Task: estimate the r2SCAN+rVV10 result for Nb4N5(100) [I4/m] on CuSe2(101) [Pnnm].
Answer: work of separation W_sep 1.75 J/m^2, minimum distance across the interface d_min 2.52 angstrom and contact potential difference Φ(Nb4N5) − Φ(CuSe2) -2.06 eV

Task: estimate the r2SCAN+rVV10 result for NaO(10-10) [P-62m] on Si(110) [Fd-3m].
Answer: work of separation W_sep 3.34 J/m^2, minimum distance across the interface d_min 1.63 angstrom and interface dipole potential -3.28 eV

Task: estimate the r2SCAN+rVV10 with HSE06 band edges result for the CuBSe2(101) [I-42d]/PdS2(001) [Pbca] interface.
Answer: valence band offset (CuBSe2 relative to PdS2) 0.205 eV and conduction band offset (CuBSe2 relative to PdS2) 1.64 eV

Task: estimate the HSE06 + spin-orbit coupling result for Hg0.125Cd0.5625Mg0.3125S0.5625Se0.4375/MgS0.5Se0.3125Te0.1875 on a (001) Cd0.5Mg0.5Se substrate.
Answer: conduction band offset (MgS0.5Se0.3125Te0.1875 relative to Hg0.125Cd0.5625Mg0.3125S0.5625Se0.4375) 1.14 eV, valence band offset (Hg0.125Cd0.5625Mg0.3125S0.5625Se0.4375 relative to MgS0.5Se0.3125Te0.1875) 0.0132 eV, computed band gap Eg of Hg0.125Cd0.5625Mg0.3125S0.5625Se0.4375 1.96 eV and computed band gap Eg of MgS0.5Se0.3125Te0.1875 3.12 eV

Q: What does r2SCAN+rVV10 with HSE06 band edges give for Al(111) on LiF(001) (rock salt structure)?
A: The Ec − EF at the interface is 5.05 eV.

Q: What does r2SCAN+rVV10 give for RuSe2(100) [Pa-3] on ZnIn2Te4(100) [I-4]?
A: The work of separation W_sep is 0.747 J/m^2, the minimum distance across the interface d_min is 2.54 angstrom and the interface dipole potential is -0.300 eV.

Q: What does r2SCAN+rVV10 give for Ti2GaN(0001) [P63/mmc] on CuGaTe2(103) [I-42d] (remark: this method failed a lab check: work of separation)?
A: The work of separation W_sep is 2.87 J/m^2.

Q: What does r2SCAN+rVV10 with HSE06 band edges give for Fm-3m KCl(100) on Pm-3m KHgF3(100)?
A: The valence band offset (KCl relative to KHgF3) is -0.948 eV and the conduction band offset (KCl relative to KHgF3) is 3.48 eV.

Q: What does r2SCAN+rVV10 with HSE06 band edges give for the GeO2(101) [P42/mnm]/La2Si2O7(001) [P21/c] interface?
A: The valence band offset (GeO2 relative to La2Si2O7) is -0.276 eV and the conduction band offset (GeO2 relative to La2Si2O7) is -3.47 eV.

Task: estimate the r2SCAN+rVV10 result for BaSnO3(100) [Pm-3m] on As2Te3(100) [C2/m].
Answer: work of separation W_sep 0.306 J/m^2, minimum distance across the interface d_min 3.06 angstrom and interface dipole potential 0.718 eV

Q: What does r2SCAN+rVV10 give for MgAl2O4(110) [Fd-3m] on Ga2AsP(100) [P-4m2] [zincblende (110)]?
A: The work of separation W_sep is 1.16 J/m^2, the minimum distance across the interface d_min is 1.93 angstrom and the interface dipole potential is -1.16 eV.

Task: estimate the r2SCAN+rVV10 with HSE06 band edges result for the Ni(111)/ZrO2-terminated BaZrO3(001) interface.
Answer: Ec − EF at the interface 1.75 eV

Task: estimate the r2SCAN+rVV10 result for Ge2ON2(110) [Cmc21] on MoSe2(0001) [P63/mmc], coincidence cell 2.
Answer: work of separation W_sep 0.354 J/m^2, minimum distance across the interface d_min 2.81 angstrom and interface dipole potential 0.795 eV

Task: estimate the DFT (r2SCAN) result for UCuAs2 in P4/nmm.
Answer: first-step magnesium uptake by weight of starting material 8.1 %

Task: estimate the r2SCAN+rVV10 result for Pt(100) [Fm-3m] on AgCuS(010) [Cmcm].
Answer: minimum distance across the interface d_min 2.28 angstrom and interface dipole potential 0.456 eV

Task: estimate the r2SCAN+rVV10 with HSE06 band edges result for monolayer MoSSe (S side down) on RhTe2 (remark: this method failed a lab check: a barrier's change between two contacts, against spectra).
Answer: Ec − EF at the interface 0.583 eV and EF − Ev at the interface 1.36 eV

Task: estimate the r2SCAN+rVV10 result for 1L-WS2/1L-arsenene.
Answer: interfacial binding energy (Eb) 14.3 meV/Å², interlayer distance d 3.53 angstrom and interface dipole energy 0.00391 eV

Task: estimate the r2SCAN+rVV10 with HSE06 band edges result for the LaOF(101) [P4/nmm]/InP(111)A [F-43m] interface, coincidence cell 3.
Answer: valence band offset (LaOF relative to InP) -2.71 eV and conduction band offset (LaOF relative to InP) 2.30 eV

Q: What does r2SCAN+rVV10 with HSE06 band edges give for ZnGa2O4(100) [Fd-3m] covered by Ag2F(10-10) [P-3m1] (remark: this method failed a lab check: a barrier's change between two metals on one substrate)?
A: The Ec − EF at the interface is 2.04 eV and the EF − Ev at the interface is 2.38 eV.

Q: What does r2SCAN+rVV10 give for Ag(110) [Fm-3m] on RbLuSe2(0001) [R-3m], coincidence cell 2 (remark: this method failed a lab check: work of separation)?
A: The work of separation W_sep is 0.379 J/m^2.

Q: What does DFT (r2SCAN) give for amorphous SiO2/HfO2 with an oxide layer of 50% Gd and 50% La (remark: a learned potential made the glass)?
A: The shift in threshold voltage is -0.617 V, the added thickness is 2.79 angstrom and the energy difference ΔE per cation relative to the parent oxide crystal is -0.343 eV.

Task: estimate the r2SCAN+rVV10 with HSE06 band edges result for the GaP(110) [F-43m]/CuGaS2(110) [I-42d] interface.
Answer: valence band offset (GaP relative to CuGaS2) 0.274 eV and conduction band offset (GaP relative to CuGaS2) 0.303 eV

Q: What does r2SCAN+rVV10 give for Pd(111) [Fm-3m] on SrAg5(0001) [P6/mmm], coincidence cell 2?
A: The work of separation W_sep is 3.10 J/m^2, the minimum distance across the interface d_min is 2.69 angstrom and the contact potential difference Φ(Pd) − Φ(SrAg5) is 1.55 eV.

Task: estimate the HSE06 + spin-orbit coupling result for In0.125Ga0.875As0.125P0.875/Ga0.75Al0.25As on a (001) GaAs substrate.
Answer: conduction band offset (Ga0.75Al0.25As relative to In0.125Ga0.875As0.125P0.875) -0.0129 eV, valence band offset (In0.125Ga0.875As0.125P0.875 relative to Ga0.75Al0.25As) -0.135 eV, computed band gap Eg of In0.125Ga0.875As0.125P0.875 1.77 eV and computed band gap Eg of Ga0.75Al0.25As 1.62 eV

Task: estimate the r2SCAN+rVV10 result for Im-3m Mo(110) on F-43m CuI(110).
Answer: minimum distance across the interface d_min 2.58 angstrom and interface dipole potential 1.24 eV

Q: What does DFT (r2SCAN) give for the (001) surface plane of Hf2TiN2 in Immm?
A: The electron work function is 3.62 eV.

Task: estimate the r2SCAN+rVV10 with HSE06 band edges result for the Ru(0001)/polar orthorhombic hafnia-type HfO2(110) interface.
Answer: Ec − EF at the interface 2.91 eV

Q: What does DFT (r2SCAN) give for ZrTi2Sb in Cmcm?
A: The area of the smallest interface cell matching the ZnO(0001) substrate to within 2% is 118 Å² and the misfit strain for the best simple lattice match to ZnO(0001) is 18.3 %.

Task: estimate the DFT (r2SCAN) result for Ni6InTe2 in I4mm (remark: the magnetic order is undecided).
Answer: net magnetization 0.00 Bohr magnetons per atom

Q: What does r2SCAN+rVV10 give for ThOTe(001) [P4/nmm] on LiF(100) [Fm-3m]?
A: The work of separation W_sep is 0.235 J/m^2, the minimum distance across the interface d_min is 3.20 angstrom and the interface dipole potential is 0.0701 eV.

Q: What does r2SCAN+rVV10 with HSE06 band edges give for the MgSiN2(120) [Pna21]/AgAlO2(11-20) [P63/mmc] interface?
A: The valence band offset (MgSiN2 relative to AgAlO2) is -0.0467 eV and the conduction band offset (MgSiN2 relative to AgAlO2) is 2.66 eV.

Task: estimate the r2SCAN+rVV10 result for PbZrO3(100) [Pbam] on CdTe(110) [F-43m].
Answer: work of separation W_sep 0.325 J/m^2, minimum distance across the interface d_min 2.24 angstrom and interface dipole potential -0.310 eV